Computed values

Q: What does r2SCAN meta-GGA give for NiZn3 [#194]?
A: The average Bader charge of Ni is -0.31 e and the average Bader charge of Zn is 0.10 e.

Q: What does r2SCAN meta-GGA give for Sr4YTi3O12 [#229]?
A: The average Bader charge of Sr is 1.64 e, the average Bader charge of Y is 2.16 e, the average Bader charge of Ti is 2.35 e and the average Bader charge of O is -1.31 e.

Task: estimate the r²SCAN+U result for NaTl2Cr3F12 [#12].
Answer: average Bader charge of Na 0.92 e, average Bader charge of Tl 0.90 e, average Bader charge of Cr 2.07 e and average Bader charge of F -0.75 e

Task: estimate the r2SCAN meta-GGA result for Y3Pd3Ag2 [#193].
Answer: average Bader charge of Y 1.62 e, average Bader charge of Pd -1.43 e and average Bader charge of Ag -0.29 e

Q: What does r2SCAN meta-GGA give for YZnIn [#187]?
A: The average Bader charge of Y is 1.55 e, the average Bader charge of Zn is -0.65 e and the average Bader charge of In is -0.90 e.

Task: estimate the r2SCAN meta-GGA result for MnFePt6 [#123].
Answer: average Bader charge of Mn 1.12 e, average Bader charge of Fe 1.06 e and average Bader charge of Pt -0.36 e

Q: What does r2SCAN meta-GGA give for Ti6MnRh5 [#65]?
A: The average Bader charge of Ti is 1.40 e, the average Bader charge of Mn is -0.84 e and the average Bader charge of Rh is -1.51 e.

Q: What does r2SCAN meta-GGA give for Y2CuZn [Fm-3m]?
A: The average Bader charge of Y is 1.50 e, the average Bader charge of Cu is -1.52 e and the average Bader charge of Zn is -1.49 e.

Q: What does r2SCAN meta-GGA give for CdSbAsO6 [#163]?
A: The average Bader charge of Cd is 1.45 e, the average Bader charge of Sb is 3.06 e, the average Bader charge of As is 2.86 e and the average Bader charge of O is -1.23 e.

Q: What does r²SCAN+rVV10 give for C26H36NiO4P2 [#2]?
A: The average Bader charge of Ni is 1.14 e, the average Bader charge of H is 0.04 e, the average Bader charge of C is -0.05 e, the average Bader charge of P is 1.80 e and the average Bader charge of O is -1.22 e.

Task: estimate the r2SCAN meta-GGA result for MgNi5Ga2 [#139].
Answer: average Bader charge of Mg 1.59 e, average Bader charge of Ni -0.44 e and average Bader charge of Ga 0.30 e

Task: estimate the r2SCAN meta-GGA result for CrFeB [#46].
Answer: average Bader charge of Cr 0.75 e, average Bader charge of Fe 0.08 e and average Bader charge of B -0.83 e

Task: estimate the r2SCAN meta-GGA result for YbAl2Ge2 [#164].
Answer: average Bader charge of Yb 1.41 e, average Bader charge of Al 1.77 e and average Bader charge of Ge -2.47 e

Q: What does r²SCAN+rVV10 give for SO3 [P21/c]?
A: The average Bader charge of S is 3.85 e and the average Bader charge of O is -1.28 e.

Q: What does r2SCAN meta-GGA give for Fe2Pd3Cu [#123]?
A: The average Bader charge of Fe is 0.62 e, the average Bader charge of Pd is -0.48 e and the average Bader charge of Cu is 0.20 e.

Q: What does r2SCAN meta-GGA give for RuPdZnSn [#47]?
A: The average Bader charge of Ru is -0.55 e, the average Bader charge of Pd is -0.57 e, the average Bader charge of Zn is 0.47 e and the average Bader charge of Sn is 0.65 e.

Task: estimate the r2SCAN meta-GGA result for ZrAgZn [#12].
Answer: average Bader charge of Zr 1.23 e, average Bader charge of Ag -0.64 e and average Bader charge of Zn -0.59 e

Task: estimate the r²SCAN+rVV10 result for Rb4AgBr3 [#65].
Answer: average Bader charge of Rb 0.81 e, average Bader charge of Ag -0.72 e and average Bader charge of Br -0.85 e

Q: What does r2SCAN meta-GGA give for Mo2Rh3Ir3 [Amm2]?
A: The average Bader charge of Mo is 1.13 e, the average Bader charge of Rh is -0.26 e and the average Bader charge of Ir is -0.49 e.

Task: estimate the r2SCAN meta-GGA result for Sr3Al11 [Immm].
Answer: average Bader charge of Sr 1.25 e and average Bader charge of Al -0.34 e

Task: estimate the r2SCAN meta-GGA result for SrMg4 [#87].
Answer: average Bader charge of Sr 1.17 e and average Bader charge of Mg -0.29 e

Q: What does r2SCAN meta-GGA give for LiTeF5 [Cc]?
A: The average Bader charge of Li is 0.92 e, the average Bader charge of Te is 2.79 e and the average Bader charge of F is -0.74 e.

Task: estimate the r2SCAN meta-GGA result for Rb3Ac(AsO4)2 [P-3m1].
Answer: average Bader charge of Rb 0.88 e, average Bader charge of Ac 2.37 e, average Bader charge of As 2.79 e and average Bader charge of O -1.32 e

Q: What does r2SCAN meta-GGA give for MoCoP [#11]?
A: The average Bader charge of Mo is 0.82 e, the average Bader charge of Co is -0.02 e and the average Bader charge of P is -0.81 e.

Q: What does r²SCAN+rVV10 give for Cs2SrCdSb2 [#26]?
A: The average Bader charge of Cs is 0.64 e, the average Bader charge of Sr is 1.41 e, the average Bader charge of Cd is 0.15 e and the average Bader charge of Sb is -1.42 e.

Task: estimate the r2SCAN meta-GGA result for ZrIrSi [P-62m].
Answer: average Bader charge of Zr 1.66 e, average Bader charge of Ir -1.50 e and average Bader charge of Si -0.17 e

Task: estimate the r2SCAN meta-GGA result for orthorhombic NbO(PO4) [Pnma].
Answer: average Bader charge of Nb 3.02 e, average Bader charge of P 3.93 e and average Bader charge of O -1.39 e

Task: estimate the r²SCAN+rVV10 result for Pd2PtBi4 [#12].
Answer: average Bader charge of Pd -0.47 e, average Bader charge of Pt -0.79 e and average Bader charge of Bi 0.43 e

Task: estimate the r2SCAN meta-GGA result for Ta3V3Sn2 [#155].
Answer: average Bader charge of Ta 0.12 e, average Bader charge of V 0.54 e and average Bader charge of Sn -0.98 e

Task: estimate the r2SCAN meta-GGA result for LaYPd2 [#11].
Answer: average Bader charge of La 1.36 e, average Bader charge of Y 1.65 e and average Bader charge of Pd -1.50 e

Q: What does r2SCAN meta-GGA give for NdOs4B4 [#86]?
A: The average Bader charge of Nd is 1.71 e, the average Bader charge of Os is -0.25 e and the average Bader charge of B is -0.17 e.

Q: What does r2SCAN meta-GGA give for Ti3In [I4/mmm]?
A: The average Bader charge of Ti is 0.50 e and the average Bader charge of In is -1.51 e.